At the r2SCAN+rVV10 level, AgTeS2O8 in C2/m shows an electron density of states mass of 7.8 m_e, an effective density of conduction states at 300 K of 5.5e+20 per cm³, a distance to the next conduction band of its spin of 1.35 eV, a hole mass of 3.1 m_e, a hole density of states mass of 4.9 m_e and an effective density of valence states at 300 K of 2.7e+20 per cm³.
According to r2SCAN+U, TlCo2PaO6 in Cmcm has an electron density of states mass of 23 m_e, an effective density of conduction states at 300 K of 2.7e+21 per cm³, a distance to the next conduction band of its spin of 0.00 eV, a hole mass of 7.1 m_e, a hole density of states mass of 9.6 m_e and an effective density of valence states at 300 K of 7.5e+20 per cm³.